Relaxed structures from a DFT study of these cases:
- Fe on Ga's site with added H near the interface of amorphous HfO2 on amorphous InGaZnO4
- Fe on Ga's site near the interface of amorphous HfO2 on amorphous InGaZnO4

They can include metastable forms and reference structures, such as a clean host or a free molecule. Learned potentials proposed many of the starting structures, and made any amorphous part.

A periodic cell (FeGa19HHf40In20O160Zn20, charge +2), relaxed in r2SCAN:
261
Lattice="11 0 0 0 11 0 0 0 26.3517" pbc="T T T"
O 7.839 1.052 0.078
O 6.006 8.416 0.134
In 1.685 9.344 0.237
O 4.343 5.711 0.425
O 5.148 0.105 0.48
Ga 0.85 4.343 0.728
O 3.394 8.286 0.663
In 9.501 2.168 0.878
O 10.365 5.611 0.87
Zn 5.191 2.036 1.001
O 0.18 7.968 1.147
Zn 6.92 7.499 1.61
O 7.601 9.786 1.559
O 7.142 5.442 1.675
In 4.818 9.575 1.827
In 1.863 1.064 1.902
In 9.662 9.53 1.878
O 0.711 10.306 1.878
O 0.719 2.846 1.989
O 1.804 5.357 2.044
Zn 7.227 0.6 2.103
O 3.627 2.195 2.236
Ga 8.97 5.522 2.192
In 3.591 6.612 2.154
O 8.723 7.444 2.342
O 6.563 2.431 2.377
Ga 0.627 6.794 2.517
O 9.205 3.693 2.602
O 9.198 0.923 2.691
O 5.284 7.742 2.812
O 3.187 10.481 2.83
Zn 6.139 4.227 2.853
Zn 2.953 3.819 2.966
O 1.985 7.83 3.171
O 4.515 4.935 3.538
O 5.816 10.855 3.453
Ga 1.634 9.635 3.575
Zn 4.217 0.972 3.723
O 10.423 5.94 3.66
Zn 8.144 2.479 3.796
In 0.075 3.86 3.77
O 10.238 9.272 3.955
O 1.196 0.609 4.115
In 9.023 7.575 4.542
In 10.157 0.357 4.588
O 7.576 5.921 4.59
O 1.957 3.951 4.66
In 5.684 7.02 4.738
Ga 6.755 10.286 4.903
O 7.152 8.543 5.049
O 6.829 3.169 5.087
O 3.593 6.717 5.129
O 10.129 2.655 5.164
O 8.142 0.535 5.27
O 3.737 1.746 5.45
O 2.073 9.448 5.446
In 3.581 4.694 5.697
Ga 7.226 4.73 5.948
Zn 5.484 2.072 6.036
In 2.004 0.588 6.091
Ga 2.934 8.01 6.186
O 5.929 0.004 6.431
O 5.555 5.427 6.431
O 9.842 7.516 6.509
O 10.92 10.743 6.526
Zn 0.292 8.821 6.777
Ga 10.629 3.082 6.879
O 4.662 8.409 6.866
Ga 7.799 0.938 7.058
O 8.327 4.874 7.434
O 0.996 1.935 7.524
O 0.08 4.773 7.459
O 1.734 7.516 7.478
Ga 9.747 6.083 7.606
Ga 4.792 10.088 7.562
O 6.547 2.208 7.688
O 9.236 2.158 7.76
O 3.164 4.38 7.831
Zn 5.442 6.854 7.778
O 3.071 10.725 7.809
Zn 1.697 5.726 8.201
O 8.458 10.64 8.185
In 10.432 0.463 8.481
Zn 2.216 2.807 8.672
O 7.087 7.263 8.732
In 7.869 3.385 8.941
O 0.505 9.576 8.896
In 7.561 9.162 9.233
O 5.654 10.372 9.185
Zn 5.64 1.334 9.259
Ga 2.297 9.942 9.313
O 4.081 2.453 9.435
O 4.483 6.288 9.385
O 10.192 6.685 9.383
Ga 4.361 4.378 9.504
O 3.704 8.851 9.949
O 6.222 4.401 9.993
O 2.069 5.726 10.149
Ga 10.822 8.34 10.111
O 7.145 1.847 10.352
O 10.072 0.982 10.483
O 1.497 2.858 10.522
O 8.965 3.924 10.642
In 6.363 6.5 10.577
Ga 3.144 7.154 10.633
O 2.179 0.14 10.651
O 9.184 9.06 10.669
Ga 9.611 5.644 10.825
Fe 4.895 9.743 11
O 1.391 8.149 11.114
O 6.374 8.875 11.066
In 3.218 1.825 11.303
In 8.301 0.507 11.417
Ga 1.71 4.435 11.442
O 5.078 0.473 11.494
O 3.712 4.078 11.505
Zn 0.531 0.341 11.565
O 8.184 6.451 11.632
Zn 6.896 3.275 11.736
O 10.979 5.048 11.908
O 4.605 6.787 11.925
H 4.869 0.405 12.448
In 9.928 3.101 12.416
O 4.298 9.4 12.658
O 10.913 9.816 12.68
Ga 4.47 5.162 12.782
In 8.8 8.535 12.765
O 8.108 2.097 12.911
Ga 1.032 8.32 12.999
O 0.188 1.601 13.113
O 6.177 4.464 13.068
O 7.952 10.481 13.145
O 3.124 1.105 13.29
O 10.459 7.317 13.34
O 1.647 3.956 13.356
O 2.026 6.708 13.424
Zn 5.565 8.165 13.408
Zn 7.775 5.757 13.609
O 7.291 7.622 13.803
O 9.467 4.538 13.936
Hf 0.31 5.586 14.083
Zn 3.373 10.268 14.188
Zn 10.683 10.908 14.174
Hf 1.828 2.228 14.365
O 4.202 5.462 14.58
Hf 7.707 0.963 14.748
O 1.891 8.923 14.659
O 5.943 2.269 15.109
Hf 2.981 7.105 15.227
O 4.698 8.175 15.182
Hf 5.583 4.212 15.389
O 9.327 0.041 15.482
O 7.272 5.2 15.514
O 1.029 0.374 15.57
O 8.785 2.449 15.76
O 3.283 2.769 15.752
O 0.547 2.893 15.761
O 1.697 5.55 15.815
O 10.251 6.038 15.813
O 6.406 10.858 15.829
O 3.821 10.633 16.032
Hf 9.072 4.417 16.145
Hf 4.749 1.298 16.522
Hf 10.389 1.405 16.73
Hf 5.7 9.123 16.712
Hf 1.183 9.679 16.775
O 2.274 7.833 17.048
O 7.383 8.103 16.953
O 10.696 8.237 17.134
Hf 1.903 3.45 17.342
O 5.397 4.355 17.329
Hf 0.549 6.387 17.401
O 10.809 4.261 17.558
O 4.938 7.444 17.834
O 10.534 10.637 17.824
O 8.218 4.742 17.914
O 5.93 1.528 18.085
Hf 8.949 8.784 18.138
O 3.498 2.337 18.239
Hf 6.645 6.198 18.159
O 1.053 1.9 18.261
O 9.338 1.989 18.349
O 2.3 10.257 18.256
O 2.06 5.187 18.507
O 5.114 9.94 18.545
O 7.956 10.449 18.616
Hf 3.508 8.52 19.012
Hf 5.222 3.272 19.176
O 8.047 7.242 19.211
Hf 9.775 3.831 19.282
O 10.541 6.112 19.258
Hf 2.551 0.86 19.612
Hf 9.599 0.432 19.664
O 5.752 5.383 19.702
O 1.623 7.808 19.66
Hf 6.286 0.258 19.788
O 9.941 8.946 19.96
O 6.825 2.582 20.208
O 4.537 1.294 20.349
Hf 1.34 5.793 20.346
O 0.497 0.216 20.534
O 8.574 4.825 20.499
O 0.418 4.02 20.623
O 2.956 9.979 20.579
O 4.222 7.644 20.659
O 9.656 2.246 20.783
O 4.134 3.854 20.782
Hf 9.215 6.721 20.889
O 8.063 0.21 20.979
Hf 0.745 9.164 21.025
O 2.24 2.018 21.296
O 5.953 9.929 21.464
Hf 4.631 5.75 21.594
O 0.119 7.02 21.714
Hf 7.545 3.586 21.783
Hf 0.36 2.255 21.859
O 7.897 7.839 21.886
O 2.503 5.946 21.958
Hf 4.135 9.249 22.25
Hf 4.096 2.353 22.303
O 6.466 5.229 22.279
Hf 7.857 9.792 22.425
O 10.058 9.584 22.548
O 2.035 8.704 22.573
O 3.991 0.25 22.829
O 8.901 5.585 22.84
O 6.128 2.452 22.888
O 5.043 7.406 23.088
O 4.104 4.307 23.197
O 8.688 2.88 23.306
O 0.583 0.828 23.432
Hf 1.498 6.973 23.432
O 0.384 3.419 23.498
Hf 7.222 6.723 23.562
O 8.482 0.101 24.038
O 7.21 8.758 24.138
O 3.224 2.141 24.281
Hf 9.658 4.427 24.364
Hf 10.375 10.43 24.37
O 3.919 9.287 24.499
O 6.087 0.305 24.57
Hf 7.266 2.002 24.595
O 0.062 6.038 24.573
O 2.917 6.358 24.69
Hf 4.091 0.261 24.863
O 5.859 5.854 24.882
O 0.584 8.642 24.886
Hf 1.17 2.081 24.987
Hf 3.961 4.354 25.163
O 8.477 6.348 25.245
Hf 4.547 7.44 25.296
O 8.207 3.607 25.647
O 5.527 3.071 25.729
Hf 7.243 10.029 25.805
O 10.767 0.813 25.911
O 10.723 3.35 25.919
Hf 10.139 7.282 25.861
O 9.274 9.25 25.922
O 2.23 3.7 26.015
O 2.351 0.409 26.121
Zn 6.805 4.827 26.233

A periodic cell (FeGa19HHf40In20O160Zn20, net moment 4 μB), relaxed in r2SCAN:
261
Lattice="11 0 0 0 11 0 0 0 26.3517" pbc="T T T"
O 7.837 1.05 0.063
O 6.011 8.391 0.134
In 1.697 9.318 0.236
O 4.343 5.695 0.422
O 5.159 0.079 0.46
Ga 0.837 4.336 0.722
O 3.403 8.258 0.667
In 9.496 2.159 0.887
O 10.34 5.587 0.852
Zn 5.21 2.019 0.999
O 0.184 7.947 1.141
O 7.596 9.784 1.548
Zn 6.918 7.469 1.618
O 7.135 5.411 1.707
In 4.833 9.553 1.823
In 1.857 1.051 1.89
In 9.663 9.535 1.874
O 0.721 10.286 1.862
O 0.715 2.836 1.975
O 1.799 5.353 2.022
Zn 7.242 0.592 2.108
O 3.627 2.175 2.198
Ga 8.968 5.505 2.194
In 3.617 6.572 2.19
O 8.73 7.436 2.315
O 6.588 2.409 2.358
Ga 0.639 6.787 2.516
O 9.203 3.669 2.611
O 9.229 0.878 2.668
O 5.3 7.73 2.823
O 3.199 10.475 2.793
Zn 2.951 3.783 2.959
Zn 6.18 4.185 2.96
O 1.994 7.825 3.158
O 5.818 10.845 3.435
O 4.498 4.89 3.507
O 10.422 5.929 3.639
Ga 1.659 9.632 3.564
Zn 4.226 0.966 3.701
Zn 8.178 2.44 3.845
In 0.076 3.847 3.772
O 10.25 9.263 3.937
O 1.212 0.611 4.09
In 9.038 7.572 4.532
In 10.181 0.338 4.595
O 1.952 3.953 4.634
O 7.582 5.94 4.596
In 5.704 7.074 4.787
Ga 6.778 10.317 4.887
O 6.788 3.222 5.016
O 7.193 8.58 5.009
O 3.609 6.707 5.065
O 8.151 0.587 5.244
O 10.133 2.632 5.156
O 3.754 1.777 5.399
O 2.151 9.471 5.403
In 3.584 4.687 5.691
Ga 7.225 4.739 5.954
In 2.038 0.597 6.076
Zn 5.482 2.086 6.052
Ga 2.954 7.998 6.136
O 5.947 0.013 6.404
O 5.559 5.449 6.411
O 9.838 7.509 6.488
O 10.966 10.717 6.5
O 4.709 8.384 6.8
Zn 0.302 8.792 6.803
Ga 10.631 3.062 6.888
Ga 7.809 0.923 7.079
O 0.066 4.772 7.4
O 8.334 4.838 7.424
O 1.723 7.452 7.359
O 1.022 1.933 7.52
Ga 4.834 10.061 7.543
Ga 9.732 6.079 7.594
O 9.249 2.12 7.744
O 6.562 2.224 7.664
O 3.13 10.75 7.745
O 3.165 4.341 7.79
Zn 5.468 6.849 7.801
Zn 1.703 5.679 8.143
O 8.499 10.566 8.114
In 10.457 0.43 8.464
Zn 2.253 2.768 8.714
O 7.155 7.216 8.676
O 0.576 9.562 8.857
In 7.892 3.373 8.988
O 5.701 10.377 9.148
Zn 5.676 1.319 9.285
O 10.242 6.723 9.331
In 7.615 9.12 9.256
Ga 2.368 9.954 9.263
O 4.131 2.463 9.44
O 4.556 6.208 9.392
Ga 4.418 4.346 9.568
O 3.638 8.72 9.738
O 6.276 4.339 10.136
O 2.063 5.684 10.081
Ga 10.914 8.356 10.116
O 7.285 1.747 10.249
O 9.261 3.905 10.443
O 10.182 0.951 10.453
O 2.331 0.166 10.593
O 1.559 2.817 10.585
In 6.405 6.538 10.597
Ga 3.127 7.132 10.551
O 9.298 9.078 10.659
Ga 9.703 5.653 10.75
Fe 4.916 9.652 10.957
O 1.417 8.076 11.149
O 6.619 8.679 11.089
In 8.419 0.474 11.395
In 3.321 1.833 11.387
Ga 1.716 4.436 11.446
O 3.696 4.153 11.534
Zn 0.697 0.478 11.564
O 8.259 6.349 11.623
Zn 6.577 3.023 11.835
O 0.014 5.126 11.932
O 4.537 6.863 11.929
O 5.294 1.506 12.005
In 9.832 3.165 12.37
In 8.631 8.425 12.62
O 0.16 9.939 12.646
Ga 4.461 5.247 12.802
O 4.459 9.723 12.753
H 5.15 1.095 12.867
O 8.064 2.094 12.885
Ga 1.033 8.361 13.017
O 0.029 1.658 13.134
O 6.142 4.484 13.13
O 8.099 10.465 13.145
O 2.836 1.053 13.315
O 1.605 3.995 13.39
O 10.424 7.411 13.363
Zn 5.537 8.286 13.378
O 2.008 6.751 13.485
Zn 7.754 5.713 13.596
O 7.201 7.549 13.786
O 9.449 4.554 13.944
Hf 0.283 5.654 14.072
Zn 10.54 10.876 14.107
Zn 3.333 10.322 14.189
Hf 1.667 2.253 14.364
O 4.177 5.464 14.621
Hf 7.66 0.948 14.707
O 1.885 8.923 14.75
O 5.856 2.264 15.08
O 4.695 8.175 15.204
Hf 2.98 7.112 15.269
Hf 5.613 4.231 15.352
O 9.25 0.001 15.495
O 0.91 0.369 15.592
O 7.3 5.199 15.568
O 8.69 2.416 15.756
O 3.135 2.714 15.783
O 0.387 2.902 15.805
O 1.674 5.559 15.845
O 10.234 6.04 15.833
O 6.351 10.855 15.792
Hf 9.11 4.377 16.142
O 3.761 10.644 16.076
Hf 4.668 1.322 16.513
Hf 10.3 1.343 16.703
Hf 5.685 9.131 16.703
Hf 1.182 9.679 16.755
O 7.379 8.125 16.945
O 2.287 7.829 17.108
O 10.698 8.243 17.136
O 5.386 4.327 17.313
Hf 1.841 3.433 17.359
Hf 0.544 6.392 17.413
O 10.819 4.299 17.604
O 4.943 7.433 17.842
O 8.239 4.717 17.921
O 10.474 10.616 17.857
O 5.877 1.51 18.076
Hf 6.644 6.182 18.127
Hf 8.943 8.795 18.128
O 1.02 1.885 18.302
O 3.464 2.345 18.262
O 2.265 10.253 18.277
O 9.314 2.004 18.35
O 2.059 5.179 18.533
O 5.093 9.919 18.566
O 7.931 10.451 18.627
Hf 3.49 8.512 19.002
Hf 5.203 3.271 19.156
O 8.037 7.231 19.188
Hf 9.749 3.843 19.284
O 10.532 6.12 19.282
Hf 2.518 0.859 19.61
Hf 9.57 0.451 19.664
O 5.749 5.373 19.681
O 1.607 7.8 19.685
Hf 6.253 0.249 19.78
O 9.916 8.899 19.978
O 6.808 2.576 20.192
O 4.514 1.285 20.358
Hf 1.327 5.784 20.354
O 8.558 4.838 20.513
O 0.456 0.212 20.551
O 0.399 4.016 20.642
O 2.927 9.969 20.591
O 4.206 7.635 20.658
O 9.617 2.259 20.795
O 4.125 3.851 20.778
Hf 9.204 6.742 20.877
O 8.04 0.208 20.984
Hf 0.729 9.154 21.029
O 2.218 2.013 21.307
O 5.933 9.921 21.469
Hf 4.624 5.743 21.582
O 0.106 7.016 21.736
Hf 7.534 3.571 21.769
Hf 0.335 2.256 21.86
O 7.867 7.837 21.881
O 2.496 5.94 21.966
Hf 4.117 9.236 22.245
Hf 4.081 2.344 22.294
O 6.457 5.218 22.272
Hf 7.839 9.789 22.426
O 2.019 8.699 22.584
O 10.038 9.569 22.556
O 3.972 0.238 22.829
O 6.115 2.444 22.877
O 8.89 5.591 22.852
O 5.031 7.393 23.087
O 4.094 4.298 23.194
O 8.671 2.88 23.308
O 0.564 0.821 23.432
Hf 1.484 6.965 23.436
O 0.367 3.412 23.501
Hf 7.21 6.713 23.561
O 8.474 0.094 24.037
O 7.197 8.752 24.139
O 3.213 2.134 24.278
Hf 9.635 4.43 24.372
Hf 10.363 10.418 24.374
O 3.915 9.275 24.503
O 6.081 0.302 24.554
Hf 7.252 2.004 24.594
O 0.051 6.03 24.582
O 2.908 6.346 24.693
Hf 4.084 0.251 24.858
O 5.853 5.837 24.881
O 0.576 8.632 24.889
Hf 1.155 2.07 24.983
Hf 3.949 4.343 25.158
O 8.462 6.351 25.249
Hf 4.541 7.422 25.303
O 8.181 3.616 25.645
O 5.515 3.054 25.719
Hf 7.229 10.026 25.803
O 10.761 0.801 25.913
O 10.705 3.333 25.915
Hf 10.125 7.274 25.869
O 9.266 9.245 25.921
O 2.212 3.696 26
O 2.345 0.393 26.106
Zn 6.768 4.816 26.266

A periodic cell (FeGa19HHf40In20O160Zn20, charge +1, net moment 3 μB), relaxed in r2SCAN:
261
Lattice="11 0 0 0 11 0 0 0 26.3517" pbc="T T T"
O 7.837 1.052 0.071
O 6.007 8.407 0.133
In 1.687 9.336 0.239
O 4.343 5.705 0.42
O 5.151 0.096 0.475
Ga 0.844 4.34 0.728
O 3.396 8.277 0.662
In 9.495 2.165 0.882
O 10.356 5.604 0.865
Zn 5.197 2.031 0.998
O 0.179 7.962 1.146
Zn 6.917 7.481 1.607
O 7.597 9.789 1.555
O 7.137 5.426 1.688
In 4.825 9.567 1.827
In 1.859 1.06 1.902
In 9.66 9.531 1.878
O 0.713 10.3 1.877
O 0.718 2.842 1.987
O 1.802 5.356 2.035
Zn 7.227 0.595 2.112
O 3.627 2.188 2.226
Ga 8.967 5.517 2.194
In 3.599 6.599 2.16
O 8.723 7.441 2.329
O 6.573 2.422 2.361
Ga 0.631 6.792 2.517
O 9.206 3.685 2.605
O 9.204 0.912 2.693
O 5.288 7.737 2.811
O 3.191 10.479 2.817
Zn 6.157 4.206 2.908
Zn 2.959 3.809 2.969
O 1.988 7.83 3.164
O 4.51 4.931 3.529
O 5.818 10.849 3.463
Ga 1.647 9.634 3.579
Zn 4.218 0.967 3.718
O 10.422 5.936 3.651
Zn 8.163 2.46 3.811
In 0.077 3.856 3.774
O 10.234 9.271 3.949
O 1.201 0.607 4.114
In 9.025 7.575 4.539
In 10.163 0.348 4.6
O 1.959 3.957 4.649
O 7.58 5.925 4.577
In 5.689 7.032 4.746
Ga 6.757 10.294 4.919
O 6.803 3.193 5.036
O 7.159 8.551 5.036
O 3.602 6.731 5.118
O 10.131 2.648 5.165
O 8.143 0.547 5.278
O 3.746 1.746 5.435
O 2.102 9.458 5.438
In 3.571 4.711 5.707
Ga 7.226 4.731 5.936
Zn 5.485 2.079 6.039
In 2.015 0.591 6.097
Ga 2.949 8.017 6.194
O 5.561 5.437 6.413
O 5.942 0.003 6.455
O 9.844 7.514 6.493
O 10.929 10.734 6.526
Zn 0.295 8.811 6.797
Ga 10.63 3.075 6.889
O 4.682 8.412 6.872
Ga 7.804 0.927 7.085
O 0.069 4.776 7.441
O 8.337 4.857 7.407
O 1.722 7.489 7.438
O 1.007 1.938 7.529
Ga 9.736 6.091 7.603
Ga 4.802 10.086 7.59
O 6.561 2.236 7.665
O 9.243 2.141 7.758
O 3.155 4.372 7.809
Zn 5.49 6.857 7.781
O 3.088 10.74 7.794
Zn 1.692 5.709 8.193
O 8.454 10.619 8.204
In 10.437 0.449 8.49
Zn 2.228 2.795 8.704
O 7.161 7.238 8.681
In 7.887 3.409 8.947
O 0.53 9.574 8.886
O 5.657 10.419 9.215
Zn 5.66 1.38 9.259
In 7.573 9.137 9.293
Ga 2.323 9.938 9.309
O 4.104 2.488 9.434
O 4.53 6.267 9.371
O 10.227 6.699 9.36
Ga 4.383 4.392 9.534
O 3.66 8.801 9.874
O 6.255 4.406 10.06
O 2.117 5.682 10.128
Ga 10.865 8.347 10.121
O 7.208 1.852 10.306
O 10.106 0.978 10.483
O 9.111 3.922 10.545
O 2.237 0.171 10.618
O 1.53 2.835 10.564
In 6.38 6.579 10.586
Ga 3.15 7.159 10.594
O 9.245 9.063 10.678
Ga 9.659 5.654 10.797
Fe 4.882 9.867 10.966
O 1.393 8.092 11.134
O 6.47 8.742 11.079
In 3.292 1.825 11.348
In 8.33 0.505 11.405
O 3.726 4.072 11.542
Ga 1.723 4.428 11.458
Zn 0.606 0.417 11.567
O 5.164 0.713 11.625
O 8.224 6.403 11.637
Zn 6.786 3.213 11.74
O 0.005 5.09 11.923
O 4.562 6.796 11.927
In 9.887 3.132 12.392
H 5.054 0.551 12.575
O 4.323 9.486 12.65
In 8.707 8.474 12.694
O 0.038 9.877 12.654
Ga 4.468 5.188 12.798
O 8.064 2.109 12.891
Ga 1.032 8.34 13.008
O 0.109 1.632 13.132
O 6.161 4.447 13.102
O 8.014 10.48 13.141
O 3.003 1.088 13.319
Zn 5.563 8.208 13.319
O 1.632 3.978 13.38
O 10.44 7.368 13.362
O 2.018 6.729 13.459
Zn 7.769 5.735 13.606
O 7.247 7.583 13.813
O 9.463 4.543 13.939
Hf 0.299 5.623 14.08
Zn 10.614 10.886 14.146
Zn 3.354 10.28 14.164
Hf 1.752 2.239 14.368
O 4.196 5.455 14.606
Hf 7.681 0.956 14.727
O 1.886 8.922 14.705
O 5.896 2.257 15.091
Hf 2.991 7.11 15.243
O 4.7 8.184 15.156
Hf 5.601 4.212 15.375
O 9.287 0.019 15.487
O 7.288 5.191 15.539
O 0.969 0.371 15.578
O 8.74 2.431 15.755
O 3.212 2.741 15.773
O 0.471 2.895 15.787
O 1.689 5.556 15.831
O 10.244 6.038 15.826
O 6.379 10.853 15.805
O 3.789 10.63 16.034
Hf 9.095 4.395 16.143
Hf 4.705 1.299 16.512
Hf 10.347 1.37 16.714
Hf 5.694 9.112 16.682
Hf 1.189 9.676 16.759
O 7.386 8.111 16.944
O 2.29 7.833 17.076
O 10.704 8.239 17.132
O 5.397 4.335 17.324
Hf 1.872 3.439 17.353
Hf 0.552 6.388 17.405
O 10.818 4.281 17.583
O 4.941 7.43 17.816
O 10.507 10.623 17.839
O 8.231 4.728 17.917
O 5.901 1.513 18.076
Hf 6.648 6.187 18.141
Hf 8.95 8.789 18.127
O 1.036 1.889 18.282
O 9.327 1.996 18.347
O 3.48 2.337 18.253
O 2.29 10.257 18.259
O 2.063 5.182 18.521
O 5.109 9.92 18.54
O 7.949 10.449 18.618
Hf 3.504 8.514 18.995
Hf 5.213 3.266 19.164
O 8.043 7.237 19.196
Hf 9.764 3.837 19.283
O 10.539 6.115 19.27
Hf 2.534 0.858 19.608
Hf 9.586 0.441 19.661
O 5.752 5.378 19.69
O 1.617 7.803 19.667
Hf 6.27 0.245 19.774
O 9.93 8.917 19.967
O 6.819 2.579 20.195
Hf 1.335 5.788 20.349
O 4.529 1.286 20.351
O 0.478 0.211 20.541
O 8.569 4.833 20.508
O 0.41 4.017 20.633
O 4.217 7.637 20.649
O 2.944 9.971 20.579
O 9.639 2.25 20.787
O 4.133 3.85 20.779
Hf 9.211 6.735 20.879
O 8.05 0.206 20.976
Hf 0.741 9.156 21.02
O 2.23 2.014 21.301
O 5.942 9.922 21.46
Hf 4.629 5.746 21.583
O 0.115 7.02 21.724
Hf 7.539 3.578 21.772
Hf 0.349 2.255 21.858
O 7.881 7.839 21.881
O 2.502 5.945 21.96
Hf 4.127 9.242 22.241
Hf 4.09 2.347 22.296
O 6.463 5.223 22.274
Hf 7.848 9.791 22.422
O 2.028 8.703 22.576
O 10.044 9.577 22.552
O 3.982 0.243 22.828
O 8.899 5.593 22.848
O 6.122 2.446 22.882
O 5.036 7.4 23.083
O 4.099 4.301 23.194
O 8.68 2.882 23.303
O 0.573 0.825 23.434
Hf 1.492 6.97 23.431
O 0.375 3.415 23.5
Hf 7.218 6.719 23.559
O 8.476 0.101 24.037
O 7.202 8.756 24.137
O 3.217 2.136 24.278
Hf 9.648 4.429 24.365
Hf 10.368 10.425 24.371
O 3.917 9.282 24.498
O 6.082 0.306 24.566
Hf 7.26 2.003 24.592
O 0.058 6.035 24.577
O 2.914 6.353 24.689
Hf 4.086 0.255 24.858
O 5.856 5.848 24.879
O 0.58 8.64 24.888
Hf 1.162 2.076 24.987
Hf 3.954 4.35 25.157
O 8.47 6.352 25.249
Hf 4.545 7.434 25.294
O 8.195 3.612 25.643
O 5.52 3.066 25.724
Hf 7.237 10.029 25.804
O 10.762 0.808 25.913
O 10.714 3.344 25.92
Hf 10.133 7.279 25.864
O 9.268 9.249 25.922
O 2.221 3.698 26.009
O 2.348 0.403 26.117
Zn 6.785 4.821 26.246
